Simulation summary

Formula & Space group & System & Functional & Remark & Result \\
\hline
amorphous MoO$_{3}$ with an OH density of 4.1 nm⁻², as a model of native Mo oxide & - & tetrakis(dimethylamido)hafnium adsorbed on a full inhibitor layer of (dimethylamino)trimethylsilane (bound by SiMe3(NMe2) + H* → SiC3H9* + C2H7N; 2.7 per nm²), less one molecule per cell,, 1.46 nm² cell & transition-state theory on r2SCAN+rVV10 & not checked against measurements; one patch of a glass that a learned potential made; with estimated vibrations & Arrhenius parameter E$_{a}$ of molecular desorption at 250 °C 1.43 eV; log10 A (s⁻¹), molecular desorption, 250 °C 20.0; log10 of the rate coefficient for molecular desorption in s⁻¹ at 150 °C 2.9; log10 of the rate coefficient for molecular desorption in s⁻¹ at 250 °C 6.2; log10 of the rate coefficient for molecular desorption in s⁻¹ at 350 °C 8.4 \\
SiF/CoSi(100) with mixed Co/Si termination & - & - & r2SCAN+rVV10//rev-vdW-DF2 & the same calculation in rev-vdW-DF2 missed its lab check; the slab's lower magnetic state isn't used & formation energy relative to HF(g), SiH$_{4}$(g) and H$_{2}$(g) -1.69 eV \\
the reaction Ru(PhEt)(chd)* → Ru(chd)* + PhEt* on Ru(0001) precovered with 5.0 H per nm² & - & 1.59 nm² cell, PhEt: ethylbenzene, chd: 1,3-cyclohexadiene & rev-vdW-DF2 & this method missed its lab check on clean surfaces' barriers; the search may have missed a lower arrangement of the layer; the path may rise further; only an estimate, as no saddle converged & activation energy from the adsorbed reactant 0.98 eV \\
ZrO2 & Pca21 & N on O's site, on the 4a site with 3 Zr + 1 O neighbours at a mean 2.23 Å, in the growth that favours it most, with chemical potentials relative to the elements of -1.03 eV for N and -4.11 eV for O & r2SCAN with HSE06 band edges & an unsure finite-size correction; not checked against measurements & formation energy (charge +5, Fermi level at VBM) -4.05 eV \\
an O vacancy in amorphous Ga2O3 & - & mean over samples & HSE06 (relaxed in HSE06) & a learned potential made the glass; not checked against measurements & long-range migration barrier from the lowest-energy site, charge state +2 1.74 eV \\
amorphous InGaZnO4 of low density (5.53 g/cm³) & - & O atom (bonded to 1 In, 1 Ga and 1 Zn; 3.20 Å from the defect) at an O vacancy holding two H (charge +2; as one H on metal and a hydroxyl; the missing O was bonded to 1 In, 1 Ga and 1 Zn; nearest metals Zn at 1.9 Å, In at 2.1 Å, Ga at 2.7 Å, Zn at 3.4 Å and Zn at 3.4 Å) & DFT-r2SCAN & such values missed their lab check; a learned potential made the glass & NQCC C_Q for ¹⁷O 5.69 MHz; electric-field-gradient (EFG) asymmetry η 0.73 \\
the gas-phase dissociation CrO2Cl(NH2)⁻ → CrOCl(NH2) + O⁻ & - & - & ωB97M-V//ωB97X-D3(BJ) & not checked against measurements; unsure, as CCSD(T) disagrees; the double hybrid and the other functionals disagree & energy change on dissociation at 0 K 5.60 eV \\
Al–ligand bond cleavage in Al(N(CH$_{3}$)$_{2}$)2* yielding Al(N(CH$_{3}$)$_{2}$)* and N(CH$_{3}$)$_{2}$* on the Al/Rh-terminated RhAl(110) slab & - & - & r2SCAN+rVV10//rev-vdW-DF2 & the same calculation in rev-vdW-DF2 missed its lab check & activation energy from the adsorbed reactant 0.70 eV \\